First-principles data

Task: estimate the r2SCAN result for LaMnSi (P4/nmm, no. 129) (spin polarization neglected).
Answer: shear modulus 27.6 GPa and Young's modulus 72.9 GPa

Q: What does r2SCAN give for Ca3Al3N5 (P-1)?
A: The shear modulus is 65 GPa and the Young's modulus is 165 GPa.

Q: What does r2SCAN give for SrRuO4 (I41/a, no. 88)?
A: The shear modulus is 27 GPa and the Young's modulus is 73 GPa.

Q: What does r2SCAN give for K2S3 (Cmc21, no. 36)?
A: The shear modulus is 11 GPa and the Young's modulus is 27 GPa.

As measured, TiAl (γ, P4/mmm) has a shear modulus of 70.1 GPa and a Young's modulus of 175 GPa.
Task: estimate the r2SCAN result for γ-TiAl.
Answer: shear modulus 77 GPa and Young's modulus 189 GPa

Q: What does r2SCAN give for Rb2Mo3O10 (C2/c, no. 15)?
A: The shear modulus is 10 GPa and the Young's modulus is 25 GPa.

Task: estimate the r2SCAN result for ZrIrAl5 (P4/mmm).
Answer: shear modulus 79 GPa and Young's modulus 197 GPa

Q: What does r2SCAN give for Hf3Pt4Sb4 (I-42m, no. 121)?
A: The shear modulus is 54 GPa and the Young's modulus is 141 GPa.

Task: estimate the r2SCAN result for Pr2CoC (Immm, no. 71).
Answer: shear modulus 27 GPa and Young's modulus 68 GPa

Task: estimate the r²SCAN+U result for CaTi3O7 (Pnma, no. 62).
Answer: shear modulus 41 GPa and Young's modulus 94 GPa

Q: What does r²SCAN+U give for WO(PO4) (C2/c)?
A: The shear modulus is 60 GPa and the Young's modulus is 144 GPa.

Q: What does r²SCAN+U give for ZrV2O6 (Cm, no. 8)?
A: The shear modulus is 75 GPa and the Young's modulus is 196 GPa.

Q: What does r2SCAN give for BiMoO4 (Cmcm, no. 63)?
A: The shear modulus is 66 GPa and the Young's modulus is 171 GPa.

Q: What does r²SCAN+rVV10 give for BaIr2In3 (Cmcm, no. 63)?
A: The shear modulus is 27 GPa and the Young's modulus is 74 GPa.

Task: estimate the r²SCAN+U result for Sc2V2O7 (Fd-3m, no. 227).
Answer: shear modulus 102 GPa and Young's modulus 265 GPa

Task: estimate the r²SCAN+rVV10 result for Na2CaI4 (Cmmm, no. 65).
Answer: shear modulus 9 GPa and Young's modulus 22 GPa

Q: What does r2SCAN give for Pd7Se2 (P21/c, no. 14)?
A: The shear modulus is 33 GPa and the Young's modulus is 92 GPa.

Q: What does r²SCAN+rVV10 give for sulvanite-type Cu3TaTe4?
A: The shear modulus is 25 GPa and the Young's modulus is 62 GPa.

Q: What does r²SCAN+U give for Zn2Mo3O8 (P63mc, no. 186)?
A: The shear modulus is 75 GPa and the Young's modulus is 200 GPa.

Task: estimate the r2SCAN result for Co3Os (P-6m2).
Answer: shear modulus 119 GPa and Young's modulus 310 GPa

Task: estimate the r2SCAN result for Mn2GaGe (P4/mmm, no. 123).
Answer: shear modulus 28 GPa and Young's modulus 76 GPa

Q: What does r2SCAN give for Ba2ZnMoO6 (Fm-3m, no. 225)?
A: The shear modulus is 63 GPa and the Young's modulus is 165 GPa.

Task: estimate the r²SCAN+U result for MgFe3O5 (Cmcm, no. 63).
Answer: shear modulus 61 GPa and Young's modulus 166 GPa

Task: estimate the r2SCAN result for spinel CdGa2O4.
Answer: shear modulus 59 GPa and Young's modulus 159 GPa

Task: estimate the r2SCAN result for Y6FeSb2 (P-62m).
Answer: shear modulus 32 GPa and Young's modulus 81 GPa

Task: estimate the r2SCAN result for CoGa2Al6 (P-62m, no. 189).
Answer: shear modulus 43 GPa and Young's modulus 111 GPa

Task: estimate the r²SCAN+rVV10 result for hexagonal GeSb4Te7 (P-3m1, no. 164).
Answer: shear modulus 23 GPa and Young's modulus 56 GPa

Q: What does r²SCAN+U give for Fe2GaO2(BO3) (Pbam, no. 55)?
A: The shear modulus is 59.6 GPa and the Young's modulus is 161 GPa.

Q: What does r2SCAN give for MgTi2B6 (P6/mmm)?
A: The shear modulus is 185 GPa and the Young's modulus is 431 GPa.

Task: estimate the r2SCAN result for Ni7B3 (P63mc, no. 186).
Answer: shear modulus 74 GPa and Young's modulus 202 GPa

Q: What does r2SCAN give for MnGa4O8 (C2/m, no. 12)?
A: The shear modulus is 80 GPa and the Young's modulus is 207 GPa.

Task: estimate the r2SCAN result for Ca5Si3F (I4/mcm, no. 140).
Answer: shear modulus 36 GPa and Young's modulus 87 GPa